Simulation summary

When 2H-stacked MoS<sub>2</sub> (P63/mmc) in which tungsten substitutes for 4.17% of the molybdenum atoms (impurity density 7.7×10²⁰ cm⁻³) (bulk layered crystal, periodic array of neutral dopants, at the undoped r2SCAN+rVV10 lattice, no spin-orbit coupling) is calculated with TASK on r²SCAN+rVV10 geometries (remark: not checked against measurements; other states lie between the host-like edges), the calculated occupied–unoccupied gap of the doped cell on the sampled k-grid is 1.147 eV.
When 2H-WS2 (P63/mmc) with F on 1% of the S sites (3.7×10²⁰ cm⁻³) (bulk layered crystal, periodic array of neutral dopants, at the undoped r2SCAN+rVV10 lattice, site symmetry m, no spin-orbit coupling) is calculated with LAK on r²SCAN+rVV10 geometries (remark: not checked against measurements; another form is close in energy, and other methods may prefer it; other states lie between the host-like edges), the calculated occupied–unoccupied gap of the doped cell on the sampled k-grid is 1.019 eV.